Simulation summary

Q: What does phonons alone in r²SCAN, at 300 K give for SrIn2 in Imma?
A: The mean free path of electrons at 300 K in r2SCAN is 9.9 nm.

Task: estimate the phonons alone in r²SCAN, at 300 K result for Li$_2$IrAl in F$\bar{4}$3m.
Answer: mean free path of electrons at 300 K in r2SCAN 17.2 nm